First-principles data

[GFN1-xTB (tight binding)] SnSi7C3Ge5 in R3m: computed band gap = 0.00 eV
[optB86b-vdW] ZrCo5 in F-43m: computed band gap = 0.00 eV
[hybrid DFT (HSE06)] Ba2Pt3CuSn4 in P-4m2: computed band gap = 0.00 eV
[PBEsol+D3(BJ)] NaAg2AlH6 in Fm-3m: computed band gap = 0.29 eV
[DFT (r2SCAN)] Fe3Al3Si in R-3m: computed band gap = 0.00 eV
[PBEsol+D3(BJ)] C16H8F6O6S2 in P-1: computed band gap = 2.01 eV
[HSE06+D3(BJ)] C3Te2 in Cmce: computed band gap = 0.85 eV
[hybrid DFT (HSE06)] germanium(II) selenide in P6_3/mmc, under 1 GPa: computed band gap = 0.00 eV [observed: GeSe (Pnma) at ambient pressure: band gap = 1.08 eV (indirect)]
[optB88-vdW] V3Sb in Cmcm: computed band gap = 0.00 eV [observed: V3Sb (phase not stated): band gap = 0 eV (a metal, no gap)]
[hybrid DFT (HSE06)] In3Al4AsSb6 in R3m: computed band gap = 0.42 eV
[hybrid DFT (HSE06)] TaAg8 in I4/mmm, under biaxial strain of -0.8% in the (001) plane: computed band gap = 0.00 eV
[TASK] PrSCl in P4/nmm, sheared by +1.2% between the [110] and [001] axes: computed band gap = 0.58 eV